Simulation summary

- bare Ru(0001), reaction RuO4 → RuO3* + O* at a full inhibitor layer of 1-octanethiol (bound by OctSH → C8H17S* + ½ H2; 5.7 per nm²), less one molecule per cell,, 1.57 nm² cell, gas at 10 Pa: transition-state theory on optB88-vdW//r2SCAN+rVV10 (remark: not checked against measurements; from a constrained structure, not a true saddle; its electronic state is in doubt; the reference layer relaxed to a lower form; with estimated vibrations) log₁₀ of the forward reaction rate per surface site (s⁻¹) at 250 °C, back reaction ignored 4.3